First-principles data

[r2SCAN+rVV10] tantalum disulphide (TaS2) in R-3m: density of electronic states g(E) within roughly 0.2 eV on either side of the Fermi level = 0.451 states/eV per atom, mean carrier speed at the Fermi energy = 5.735 10⁵ m/s